First-principles data

Calculations on the (010) surface of Be3Zn3S4Se2 [Cm] (16.8 Å film) with HSE06@PBE yield a theoretical lowest direct bandgap of 3.950 eV.